Simulation summary

Formula  Space group  Case  Method  Remark  Result
isolated neutral Ar–Bi atom pair  -  lowest electronic state found, relative to the separated-atom limit  scalar-relativistic r²SCAN  not checked against measurements  interatomic potential at 0.3 Å 8654.3 eV; interatomic potential at 0.35 Å 5848.9 eV; interatomic potential at 0.4 Å 4064.2 eV; interatomic potential at 0.45 Å 2896.2 eV; interatomic potential at 0.5 Å 2122.8 eV; interatomic potential at 0.6 Å 1221.2 eV
Ta(NH)F* dissociation to TaNF* + H* over ε-TaN(10-11) with N termination  -  -  RPBE//rev-vdW-DF2  this method puts whole depositions too far uphill  energy of reaction with all species adsorbed separately -0.59 eV
gas-phase reaction MoOCl3 + SiH4 → Mo(O)HCl2 + SiH3Cl  -  -  PBE0-D3(BJ)  not checked against measurements  reaction enthalpy at 298 K 7.9 kJ mol⁻¹; reaction entropy at 298 K and 1 bar 14 J/(mol K)
strontium nickel phosphide SrNi2P4  Fddd  r2SCAN-relaxed structure, a < b < c  LAK  -  ballistic conductance per unit area across the (111) plane 0.295 ×10¹⁵ S/m²